1. monoclinic Co2Ni4Cu3Pt (space group C2, No. 5): r²SCAN average bond length from Cu to its 12 closest atoms 2.524 angstrom, average bond length from Pt to its 12 closest atoms 2.551 angstrom
2. Ni8Cu2Au (space group C2/m): GGA-PBEsol average bond length from Cu to its 12 closest atoms 2.528 angstrom, average bond length from Au to its 12 closest atoms 2.574 angstrom